Simulation summary

Q: What does PBEsol give for Zn4SeS3F4 (space group P1)?
A: The atomic volume is 20.2 Å³ per atom.